First-principles data

| formula | symmetry | case | theory | remark | result |
|---|---|---|---|---|---|
| chlorine-passivated silicon (001) surface with 2×1 periodicity | - | reaction SiH4(g) + Cl* → SiH3* + HCl(g) (exchange with a surface group; the two bonds swap partners) at a surface Ge atom next to Ge, lateral cell area of 2.36 nm² | ωB97M-V//r2SCAN+rVV10 | not checked against measurements; includes a rearrangement after desorption; other bonds change too | desorption energy of the gaseous product -0.07 eV |
| cubic AlP | - | oxygen substituting for phosphorus, defect charge +1, O in a relaxed off-site position, scattering by free carriers excluded, 1e20 defects per cm³ | r2SCAN + T-matrix and Boltzmann transport | this method missed its lab check on dopants that give free carriers | mean phonon-defect scattering rate from the mass change alone (1 THz) 0.010 ns⁻¹; mean phonon-defect scattering rate from the mass change alone (1.5 THz) 0.053 ns⁻¹; mean phonon-defect scattering rate from the mass change alone (2 THz) 0.18 ns⁻¹; mean phonon-defect scattering rate from the mass change alone (3 THz) 1.2 ns⁻¹; mean phonon-defect scattering rate from the mass change alone (4 THz) 5.7 ns⁻¹; mean phonon-defect scattering rate from the mass change alone (6 THz) 15 ns⁻¹ |
| wurtzite AlN | P6_3mc | complex formed by carbon substituting for nitrogen and a vacant nitrogen site, most stable geometry for each charge state | hybrid DFT (HSE06) | not checked against measurements | change in formation energy at a hydrostatic volume change of -1.5% (charge 0) 49 meV; change in formation energy at a hydrostatic volume change of +1.5% (charge 0) -60 meV; change in formation energy at -2% biaxial strain in the (001) plane (charge 0) 125 meV; change in formation energy at +2% biaxial strain in the (001) plane (charge 0) -219 meV; change in formation energy at -1% strain under uniaxial stress along [100] in the most favourable orientation (charge 0) 18 meV; change in formation energy at +1% strain under uniaxial stress along [100] in the most favourable orientation (charge 0) -39 meV |
| In-Ga-O in the amorphous phase (In:Ga at. ratio 1:2) | - | O atom (bonded to 1 In and 2 Ga; to 3 Ga without the defect; 3.78 Å from the defect) at an O vacancy (charge 0; the missing O was bonded to 4 Ga; nearest metals Ga at 1.8 Å, Ga at 2.1 Å, Ga at 2.3 Å, Ga at 2.3 Å and Ga at 3.2 Å) | HSE06 on r2SCAN geometries | such values missed their lab check; a learned potential made the glass | quadrupole coupling C_Q of ¹⁷O 6.22 MHz |
| gaseous AlMe2(OEt) | - | name: ethoxodimethylaluminium | binary-encounter-Bethe (BEB) theory on Hartree-Fock orbitals with an ωB97M-V threshold | not checked against measurements | electron-impact ionization rate coefficient (Maxwellian electrons, kT = 2 eV) 2.7e-16 m³/s; electron-impact ionization rate coefficient (Maxwellian electrons, kT = 3 eV) 2.5e-15 m³/s; electron-impact ionization rate coefficient (Maxwellian electrons, kT = 5 eV) 1.8e-14 m³/s; electron-impact ionization rate coefficient (Maxwellian electrons, kT = 10 eV) 1e-13 m³/s |
| fluorinated α-Al2O3(0001), with 15.3 F per nm² | - | ligand transfer F* + SiHCl(CH3)2 → Cl* + SiHF(CH3)2, which hands Cl to a top Al atom (originally bonded to 3 O and 3 F), 1.37 nm² cell | ωB97M-V//r2SCAN+rVV10 | not checked against measurements | adsorption energy before reaction (negative if bound) -0.31 eV; reaction energy (from the separated reactants to the separated products, in the surface's lowest form found) 0.69 eV |
| TaB2 | P6/mmm | Cu on B's site | RPBE on r2SCAN geometries | not checked against measurements | solution energy (against bulk Cu and bulk B) 1.13 eV |
| Sc in place of Hf at the 180° domain wall on (010) in polar orthorhombic (Pca21) HfO2 | - | with the tetragonal pattern reversed and the polar layers in register, which is locally Pbca, charge -1, defect at (0, 0, 0) of the non-polar parent's cell, one defect per 53 Å² of wall, wall moving with oxygen crossing the cation plane | r2SCAN+rVV10 | not checked against measurements | barrier for the same area of wall without the defect 0.826 eV |
| rutile TiO2 | - | silicon substituting for oxygen, chemical potentials referenced to the elemental phases | r2SCAN with HSE06 band edges | an unsure finite-size correction; not checked against measurements | formation energy with Fermi level in mid gap -3.61 eV; most stable charge with Fermi level in mid gap 6 e |
| reaction SF5(g) → SF4(g) + F(g) | - | - | CCSD(T)//ωB97X-D3(BJ) | not checked against measurements | bond dissociation energy at 0 K 1.61 eV |
| wurtzite AlN with Nd on 25% of the cation sites | - | stress-free, one quasi-random Al36Nd12N48 cell | r2SCAN+rVV10 | not checked against measurements | lattice constant a 3.300 Å; lattice constant c 5.236 Å |
| Al/Sc-terminated Al3Sc(111) surface with adsorbed CpAl(N(CH3)2)2 | - | - | rev-vdW-DF2 | this method missed its lab check | formation energy (against Al(N(CH3)2)2Cp(g)) -2.16 eV; formation energy (against Al(s), CH4(g), NH3(g) and H2(g)) 7.07 eV |